Simulation summary

| Formula | Symmetry | System | Method | Remark | Result |
|---|---|---|---|---|---|
| Y2GaInN4 | I-4m2 | - | PET-MAD-S 1.6 (machine-learned potential) | - | lowest optical phonon frequency at Γ (imaginary shown as negative) -208.6 cm⁻¹ |
| NbV | Cmmm | -2.4% biaxial strain in the (010) plane | MACE-MPA-0 (machine-learned potential) | - | lowest optical phonon frequency at Γ (imaginary shown as negative) 177.0 cm⁻¹ |
| GaAlPSb | Pmm2 | - | DFT-LDA | - | lowest optical phonon frequency at Γ (imaginary shown as negative) 74.44 cm⁻¹ |
| wurtzite Si0.5Ge0.5 | - | uniaxial strain ∥ [0001]: -1.2% | GGA-PBE | - | lowest optical phonon frequency at Γ (imaginary shown as negative) 66.88 cm⁻¹ |
| PtCu2Al2 | R3m, No. 160 | - | PET-OMat-S (machine-learned potential) | - | lowest optical phonon frequency at Γ (imaginary shown as negative) 62.62 cm⁻¹ |
| NbSiC2 | P6_3mc, No. 186 | - | PET-OMat-S (machine-learned potential) | - | lowest optical phonon frequency at Γ (imaginary shown as negative) 66.81 cm⁻¹ |
| HfSTe | - | sheet, +1.2% biaxial strain in its plane | PET-MAD-S 1.6 (machine-learned potential) | - | lowest optical phonon frequency at Γ (imaginary shown as negative) 94.95 cm⁻¹ |
| ordered InP0.75Sb0.25 | R3m, No. 160 | - | r²SCAN | - | lowest optical phonon frequency at Γ (imaginary shown as negative) 31.60 cm⁻¹ |
| SnSi3 | Fmm2 | +5.4% shear strain between [100] and [001] | PET-MAD-S 1.6 (machine-learned potential) | - | lowest optical phonon frequency at Γ (imaginary shown as negative) 113.2 cm⁻¹ |
| cubic BaSnO3 | Pm-3m | +0.5% uniaxial strain along [111] | CHGNet 0.3.0 (machine-learned potential) | - | lowest optical phonon frequency at Γ (imaginary shown as negative) 68.67 cm⁻¹ |
| GeSi2 | P3m1, No. 156 | -1.6% biaxial strain parallel to (11-20) | PET-OMAD-S (machine-learned potential) | - | lowest optical phonon frequency at Γ (imaginary shown as negative) 65.12 cm⁻¹ |
| W2C | Pbcn, No. 60 | uniaxial strain ∥ [001]: +1.6% | GGA-PBEsol | - | lowest optical phonon frequency at Γ (imaginary shown as negative) 100.9 cm⁻¹ |
| ZnTe | F-43m | -3% biaxial strain in the (110) plane, other dimensions held | GGA-PBE | - | lowest optical phonon frequency at Γ (imaginary shown as negative) 185.0 cm⁻¹ |
| VS2 | - | isolated sheet, +2% equibiaxial in-plane strain | PBEsol+U | - | lowest optical phonon frequency at Γ (imaginary shown as negative) 202.8 cm⁻¹ |
| Pt8GeSi3 | Pm | - | PET-OMat-S (machine-learned potential) | - | lowest optical phonon frequency at Γ (imaginary shown as negative) 34.49 cm⁻¹ |
| HfSiCSn | P3m1, No. 156 | - | PET-OMat-S (machine-learned potential) | doubtful: the cell's symmetry or starting geometry may have kept it from a lower structure | lowest optical phonon frequency at Γ (imaginary shown as negative) 61.74 cm⁻¹ |
| Pb2HgTe3 | Immm | - | PET-OMat-S (machine-learned potential) | - | lowest optical phonon frequency at Γ (imaginary shown as negative) -33.95 cm⁻¹ |
| Ga3InP3Sb | Pmm2, No. 25 | - | PET-OMAD-S (machine-learned potential) | - | lowest optical phonon frequency at Γ (imaginary shown as negative) 48.62 cm⁻¹ |
| CuCNTe | R3m, No. 160 | - | GGA-PBEsol | - | lowest optical phonon frequency at Γ (imaginary shown as negative) 114.3 cm⁻¹; average electronic part of the relative permittivity 5.459; zero-frequency electronic refractive index (directional average) 2.337 |
| SnC7 | Cm, No. 8 | - | PET-OMat-S (machine-learned potential) | - | lowest optical phonon frequency at Γ (imaginary shown as negative) 21.79 cm⁻¹ |
| ordered Sn0.25Ge0.125Si0.625 | Cmm2, No. 35 | - | PET-OMat-S (machine-learned potential) | - | lowest optical phonon frequency at Γ (imaginary shown as negative) 63.33 cm⁻¹ |
| ferroelectric orthorhombic ZrO2 | - | - | GGA-PBEsol | - | lowest optical phonon frequency at Γ (imaginary shown as negative) 124.4 cm⁻¹ |
| ScAlN2 | P3m1 | - | r²SCAN | - | lowest optical phonon frequency at Γ (imaginary shown as negative) 212.8 cm⁻¹; average electronic part of the relative permittivity 5.393; zero-frequency electronic refractive index (directional average) 2.322; ne − no -0.013 |
| RuNiCu | Fmm2, No. 42 | - | PET-OMat-S (machine-learned potential) | - | lowest optical phonon frequency at Γ (imaginary shown as negative) -119.6 cm⁻¹ |
| wurtzite CdO | P63mc | - | GGA-PBE | - | lowest optical phonon frequency at Γ (imaginary shown as negative) 57.62 cm⁻¹ |
| Ti4CN3 | Pmmm, No. 47 | - | MACE-MPA-0 (machine-learned potential) | - | lowest optical phonon frequency at Γ (imaginary shown as negative) 137.7 cm⁻¹ |
| ordered Zr0.75Ti0.25N | P4/mmm, No. 123 | (001) biaxial strain, ε∥ = +1.5%, ε⊥ = 0 | GGA-PBE | - | lowest optical phonon frequency at Γ (imaginary shown as negative) 135.0 cm⁻¹ |
| PbSnSTe | Pmmn, No. 59 | uniaxial strain ∥ [001]: +2.4% | r²SCAN | - | lowest optical phonon frequency at Γ (imaginary shown as negative) -58.47 cm⁻¹ |
| fluorite-type CoSi2 | - | +3% strain along [110], no Poisson relaxation | GFN1-xTB (tight binding) | - | lowest optical phonon frequency at Γ (imaginary shown as negative) 263.4 cm⁻¹ |
| CaAgZn2 | Fm-3m | - | MACE-MPA-0 (machine-learned potential) | - | lowest optical phonon frequency at Γ (imaginary shown as negative) 79.93 cm⁻¹ |
| Cd5Zn5S2Te8 | Cm, No. 8 | - | Stillinger-Weber (force field) | - | lowest optical phonon frequency at Γ (imaginary shown as negative) 32.94 cm⁻¹ |
| Cs2FeCl4 | I4/mmm, No. 139 | - | SevenNet-l3i5 (machine-learned potential) | - | lowest optical phonon frequency at Γ (imaginary shown as negative) -85.78 cm⁻¹ |